When BeCd4Se5 (No. 82) is calculated with HSE06, the calculated direct gap E_g^dir is 1.93 eV and the calculated SOC-corrected band gap is 1.79 eV.

When rorisite (calcium chlorofluoride) (No. 129) is calculated with HSE06, the calculated direct gap E_g^dir is 7.26 eV.